We ran ωB97M(2) with measured sublimation enthalpies on the reaction Co(Me-amd)2(g) + 4 H2O2(g) → Co(s) + 4 CO2(g) + 4 HCN(g) + 11 H2(g) (Me-amd: N,N'-dimethylacetamidinate) (remark: the same calculation in ωB97M-V missed its lab check) and found that its reaction enthalpy at 298 K is -6.51 eV.
When the reaction Ni(Me-amd)2(g) + 8 O3(g) → Ni(s) + 4 CO2(g) + 4 HCN(g) + 7 H2(g) + 8 O2(g) (Me-amd: N,N'-dimethylacetamidinate) is calculated with ωB97M-V with measured sublimation enthalpies (remark: this method missed its lab check), the reaction enthalpy at 298 K is -26.77 eV.
When the reaction Ir(C2H4)2(acac)(g) + 43/2 O3(g) → Ir(s) + 7 CO2(g) + 2 CO(g) + 43/2 O2(g) + 15/2 H2O(g) (acac: acetylacetonate) is calculated with ωB97M-V with measured sublimation enthalpies (remark: this method missed its lab check), the reaction enthalpy at 298 K is -86.80 eV.
When the reaction 5 Ti(CH3)2Cp2(g) + 9 SiH2I2(g) → Ti5Si3(s) + 10 CpH(g) + 6 SiHI3(g) + 5 C2H4(g) + 6 H2(g) is calculated with ωB97M-V with measured sublimation enthalpies and rev-vdW-DF2's formation energy of the solid (remark: this method missed its lab check), the reaction enthalpy at 298 K is 4.91 eV.
When MoCl5 + 5/8 Si2H6 → Mo + 5/4 SiCl4 + 15/8 H2 (solid Mo, all other species gaseous) is calculated with CCSD(T) with measured sublimation enthalpies, the reaction enthalpy at 298 K is -5.03 eV.
We ran ωB97M-V with measured sublimation enthalpies on the reaction Pt(acac)2(g) + 19 O3(g) → Pt(s) + 6 CO2(g) + 4 CO(g) + 19 O2(g) + 7 H2O(g) (acac: acetylacetonate) (remark: this method missed its lab check) and found that its reaction enthalpy at 298 K is -75.43 eV.
We ran ωB97M(2) with measured sublimation enthalpies and rev-vdW-DF2's formation energy of the solid on the reaction Co(CH2CHCH2)(CO)3(g) + 2 SiH3CH3(g) → CoSi2(s) + 5/2 C2H4(g) + 3 CO(g) + 7/2 H2(g) (remark: the same calculation in ωB97M-V missed its lab check) and found that its reaction enthalpy at 298 K is 4.00 eV.
When the balanced reaction 5 MoI4 + 8 SiH3CH3 → Mo5Si3 + 5 SiI4 + 8 H2 + 8 CH4 (solid Mo5Si3, all other species gaseous) is calculated with CCSD(T) with measured sublimation enthalpies and rev-vdW-DF2's formation energy of the solid, the reaction enthalpy at 298 K is -17.90 eV.
When the reaction 2 Ni(CH2CHCH2)Cp(g) + 31 Al(CH3)2Cl(g) → Ni2Al3(s) + 25/2 AlCp(g) + 31/2 Al(CH3)Cl2(g) + 97/2 H2(g) is calculated with ωB97M(2) with measured sublimation enthalpies and rev-vdW-DF2's formation energy of the solid (remark: the same calculation in ωB97M-V missed its lab check), the reaction enthalpy at 298 K is 33.54 eV.
When the deposition of WSi2(s) from W(CH3)6(g) and 2 SiH4(g), releasing 4 H2(g) and 6 CH3(g) is calculated with CCSD(T) with measured sublimation enthalpies and rev-vdW-DF2's formation energy of the solid, the reaction enthalpy at 298 K is 4.72 eV.
We ran ωB97M(2) with measured sublimation enthalpies on the reaction Ru(cymene)(chd)(g) + 2/3 O3(g) → Ru(s) + cyclo[C(C(CH2)(CH3))CHCHC(CH3)CHCH](g) + C6H6(g) + 2 H2O(g) (chd: 1,3-cyclohexadiene, cymene: p-cymene) (remark: the same calculation in ωB97M-V missed its lab check) and found that its reaction enthalpy at 298 K is -5.19 eV.
We ran CCSD(T) with measured sublimation enthalpies and rev-vdW-DF2's formation energy of the solid on the reaction NiCp(NO)(g) + 2 SiH2I2(g) → NiSi(s) + CpH(g) + SiI4(g) + 1/2 H2(g) + 1/2 N2(g) + H2O(g) and found that its reaction enthalpy at 298 K is -3.90 eV.
When the reaction Ni(Me-amd)2(g) + Si2H6(g) → NiSi2(s) + 2 CH3NC(CH3)NCH2(g) + 4 H2(g) (Me-amd: N,N'-dimethylacetamidinate) is calculated with CCSD(T) with measured sublimation enthalpies and rev-vdW-DF2's formation energy of the solid, the reaction enthalpy at 298 K is 0.07 eV.
We ran ωB97M(2) with measured sublimation enthalpies and rev-vdW-DF2's formation energy of the solid on the reaction Ru(CO)5(g) + 3/2 AlH(CH3)2(g) → RuAl(s) + 1/2 Al(CH3)3(g) + 5 CO(g) + 3/2 CH4(g) (remark: the same calculation in ωB97M-V missed its lab check) and found that its reaction enthalpy at 298 K is -0.42 eV.
We ran ωB97M-V with measured sublimation enthalpies on the reaction Rh(C2H4)2Cp(g) + 5 HCOOH(g) → Rh(s) + 2 C2H4(g) + 10 CO(g) + 15/2 H2(g) (remark: this method missed its lab check) and found that its reaction enthalpy at 298 K is 7.01 eV.
When the reaction Ti(N(CH3)2)4(g) + 4 SiH2I2(g) → TiSi2(s) + 2 SiI4(g) + 2 HN(CH3)2(g) + 2 CH3NCH2(g) + 4 H2(g) is calculated with CCSD(T) with measured sublimation enthalpies and rev-vdW-DF2's formation energy of the solid, the reaction enthalpy at 298 K is 1.74 eV.
We ran ωB97M(2) with measured sublimation enthalpies on the reaction W((CH3)3CN)2(N(CH3)2)2(g) → W(s) + 2 CH3C(CH2)CH3(g) + 2 C2H2(g) + 5 H2(g) + 2 N2(g) (remark: the same calculation in ωB97M-V missed its lab check) and found that its reaction enthalpy at 298 K is 7.07 eV.
We ran ωB97M-V with measured sublimation enthalpies and rev-vdW-DF2's formation energy of the solid on the reaction 2 Ni(iPr-amd)2(g) + SiCl4(g) + 8 H2(g) → Ni2Si(s) + 4 CH3CH(CH3)NCHCH3(g) + 4 CH3CHCH2(g) + 4 HCl(g) + 4 NH3(g) (iPr-amd: N,N'-diisopropylacetamidinate) (remark: this method missed its lab check) and found that its reaction enthalpy at 298 K is 0.53 eV.
We ran ωB97M-V with measured sublimation enthalpies and rev-vdW-DF2's formation energy of the solid on the reaction Ti(N(CH3)2)4(g) + 7 AlH3(N(CH3)3)(g) → Al3Ti(s) + 4 AlH2(N(CH3)2)(g) + 7 N(CH3)3(g) + 13/2 H2(g) (remark: this method missed its lab check) and found that its reaction enthalpy at 298 K is 1.96 eV.
When the reaction Sc(MeCp)3(g) + SiH4(g) → ScSi(s) + 3 cyclo[C(CH2)CHCHCHCH](g) + 7/2 H2(g) is calculated with ωB97M(2) with measured sublimation enthalpies and rev-vdW-DF2's formation energy of the solid (remark: the same calculation in ωB97M-V missed its lab check), the reaction enthalpy at 298 K is 5.44 eV.
We ran ωB97M-V with measured sublimation enthalpies and rev-vdW-DF2's formation energy of the solid on 5 Ti(N(CH3)2)4(g) + 2 Si2Cl6(g) → Ti5Si4(s) + 20 CH3NCH2(g) + 4 H2(g) + 12 HCl(g) (remark: this method missed its lab check) and found that its reaction enthalpy at 298 K is 28.23 eV.
We ran ωB97M-V with measured sublimation enthalpies and rev-vdW-DF2's formation energy of the solid on the reaction Cu(hfac)(vtms)(g) + [Al(N(CH3)2)3]2(g) → CuAl(s) + Al(N(CH3)2)2(hfac)(g) + vtms(g) + 2 HN(CH3)2(g) + 2 CH3NCH2(g) (hfac: hexafluoroacetylacetonate, vtms: vinyltrimethylsilane, SiC5H12) (remark: this method missed its lab check) and found that its reaction enthalpy at 298 K is 3.23 eV.
When the reaction Ti(N(CH3)2)3Cp(g) + SiCl4(g) → TiSi(s) + 4 C2H4(g) + 3 HCN(g) + 4 HCl(g) is calculated with ωB97M(2) with measured sublimation enthalpies and rev-vdW-DF2's formation energy of the solid (remark: the same calculation in ωB97M-V missed its lab check), the reaction enthalpy at 298 K is 9.32 eV.